Computed values

We ran PBEsol+DMFT on VSb3Rh12 (space group Im-3m) and found that its calculated band gap is 0.00 eV. When the (11-20) surface plane of CdGaSbSe (space group R3m) (d_slab = 15.1 Å) is calculated with r2SCAN, the ionization potential is 5.17 eV. We ran r2SCAN on Al substituting for Ni in Ti2NiB2 (space group P4/mbm) (1 in 8) and found that its substitution energy is 0.14 eV. When a Lu-for-Y substitution in y-yttrium disilicate (1 of 8 replaced) is calculated with HSE06 (remark: doubtful: it includes the strain energy of another functional's geometry), the substitution energy is 0.29 eV.